DFT results

Sn3PbSeS3 in P4/mmm, tetragonal
functional: r²SCAN
unit-cell parameter a: 5.905 Å
length of lattice vector c: 5.918 Å
density: 5.942 g cm⁻³
mean nearest-neighbour distance: 2.953 Å